First-principles data

formula & case & functional & remark & ¹⁷O quadrupolar coupling constant C_Q [MHz] \\
\hline
amorphous phase of In-Ga-Zn-O with 1:3:2 cation stoichiometry & O atom (bonded to 3 Ga; 3.63 Å from the defect) at interstitial H (charge -1; as a hydroxyl; nearest metals Zn at 2.4 Å, In at 2.7 Å, In at 2.8 Å, Ga at 2.8 Å and Ga at 3.0 Å) & LAK on r2SCAN geometries & such values missed their lab check; a learned potential made the glass; it may ionize in a larger cell; metals trap two of the electrons, and in HSE06 such forms are almost never as stable as charge +1 & 3.55 \\